Simulation summary

r2SCAN run on CsO₄PtRb₂ (space group Immm, orthorhombic) finished: theoretical minimum direct band gap = 1.02 eV, theoretical Eg (with SOC) = 0.90 eV
HSE06 run on Au₂BiPRb₄ (space group Amm2, orthorhombic) finished: theoretical minimum direct band gap = 1.62 eV, theoretical Eg (with SOC) = 1.46 eV, theoretical lowest direct energy gap with spin–orbit effects = 1.46 eV
r2SCAN run on CaF₆HgNa₂ (space group R3, rhombohedral) finished: theoretical minimum direct band gap = 3.84 eV, theoretical Eg (with SOC) = 3.61 eV
HSE06 run on BrCaMgP (space group R-3m, rhombohedral) finished: theoretical minimum direct band gap = 3.44 eV, theoretical Eg (with SOC) = 2.76 eV
HSE06 run on F₆PdZr (space group R-3, rhombohedral) finished: theoretical minimum direct band gap = 4.40 eV
HSE06 run on ordered Rb₁.₅Li₀.₅NpSe₃ (space group C2/m, monoclinic) finished: theoretical minimum direct band gap = 2.30 eV
r2SCAN+rVV10 run on C16H32N4O8S2 (space group P-1) finished: theoretical minimum direct band gap = 3.38 eV
HSE06 run on cubic perovskite NaO₃Ta finished: theoretical minimum direct band gap = 4.55 eV, theoretical Eg (with SOC) = 3.63 eV, theoretical lowest direct energy gap with spin–orbit effects = 4.31 eV [measured: NaO3Ta (perovskite, Pnma): band gap = 4.0 eV (powder, solid-state synthesis at 850 °C), band gap = 4.0 eV (approximate)]
HSE06 run on Y6ZnGe2S14 (space group P3) finished: theoretical minimum direct band gap = 3.04 eV, theoretical Eg (with SOC) = 3.02 eV
HSE06 run on GdLa₃O₁₄Zr₄ (space group R-3m, rhombohedral) finished: theoretical minimum direct band gap = 5.35 eV
HSE06 run on CeK₂LaS₄ (space group P2/m, monoclinic) finished: theoretical minimum direct band gap = 3.01 eV
HSE06 run on Ba₂NpPdS₆ (space group C2/m, monoclinic) finished: theoretical minimum direct band gap = 1.24 eV